DFT results

Task: estimate the transition-state theory on optB88-vdW//r2SCAN+rVV10 (no better than guessing on published processes) result for the initial uptake of Mo(CO)6 after the inhibitor ethanol (100 Pa; a full layer wherever it stays) on bare Mo(110) surface versus an amorphous Si3N4 surface with 4.3 NH2 per nm² and 4.3 NH per nm² (precursor at 10 Pa) (remark: r2SCAN+rVV10 missed its lab check on sticking probabilities; first steps on ideal surfaces, not a film's selectivity; one patch of a glass that a learned potential made; the slab has a lower form; this approach missed its lab check on selectivity; uptake on Mo(110) is rough; uptake on Si3N4 is rough).
Answer: log10(R_Mo(110)/R_Si3N4) for uptake at 150 °C -15.3, log10(R_Mo(110)/R_Si3N4) for uptake at 250 °C -12.9 and log10(R_Mo(110)/R_Si3N4) for uptake at 350 °C -11.3